First-principles data

cubic KNaSe (F-43m), Sb on the Se site (Sb$_{Se}$), substituted fraction x = 1/8; r2SCAN+D3(BJ); ΔE$_{sub}$: 3.28 eV
InGaPAs (P3m1), Hg substituting for In (next to 3 As and 1 P), 1 in 8; MACE-MPA-0 (machine-learned potential); ΔE$_{sub}$: 0.84 eV
orthorhombic HfSi$_{2}$ (Fddd), Ta on the Hf site (Ta$_{Hf}$), substituted fraction x = 1/12; PBE; ΔE$_{sub}$: 0.12 eV
orthorhombic NbMo$_{3}$Se$_{8}$ (Pmm2), Cl on the Se site (Cl$_{Se}$) (site 3 of 4), substituted fraction x = 1/16; PBE+D3(BJ); ΔE$_{sub}$: 0.21 eV
orthorhombic Ta$_{2}$NbN$_{3}$ (Amm2), O on the N site (O$_{N}$) (next to 2 Nb and 4 Ta), substituted fraction x = 1/15; PBEsol; ΔE$_{sub}$: -0.58 eV
K2TaNbO6 (Pmm2), Zr substituting for Ta, 1 in 4; PBE; ΔE$_{sub}$: 0.79 eV
trigonal MoVS$_{2}$Se$_{2}$ (P3m1), As on the Se site (As$_{Se}$) (next to 3 Mo), substituted fraction x = 1/8; PBE+D3(BJ); ΔE$_{sub}$: 1.41 eV
monoclinic Sn$_{4}$S$_{5}$Se$_{3}$ (Pm), Bi on the Se site (Bi$_{Se}$) (site 3 of 3), substituted fraction x = 1/6; SCAN (remark: doubtful: it includes the strain energy of another functional's geometry); ΔE$_{sub}$: 1.79 eV
PtSeTe (P3m1), S substituting for Se, 1 in 9; rev-vdW-DF2 (remark: doubtful: it includes the strain energy of another functional's geometry); ΔE$_{sub}$: -0.04 eV
monoclinic MgZn$_{4}$Te$_{5}$ (Cm), Sb on the Te site (Sb$_{Te}$) (site 5 of 5), substituted fraction x = 1/15; SevenNet-0 (machine-learned potential); ΔE$_{sub}$: 0.93 eV
trigonal TaMoSSe$_{3}$ (P3m1), Br on the S site (Br$_{S}$), substituted fraction x = 1/4; r2SCAN (remark: doubtful: it includes the strain energy of another functional's geometry); ΔE$_{sub}$: 0.89 eV
β-NaFeO2-type MgSiN$_{2}$, Zn on the Mg site (Zn$_{Mg}$), substituted fraction x = 1/8; PBE; ΔE$_{sub}$: 1.58 eV